Q: What does DFT (r2SCAN) give for Ga3BP3Sb [Amm2]?
A: The volume is 19.7 Å³/atom.

Task: estimate the DFT (r2SCAN) result for VTiO4 [Pnc2].
Answer: volume 9.9 Å³/atom

Task: estimate the DFT (PBEsol) result for Rb6Cs2TeSe3 [Fmm2].
Answer: calculated band gap 1.72 eV

Q: What does optB88-vdW give for RuTa3 [Cmcm]?
A: The formation energy is -0.23 eV/atom.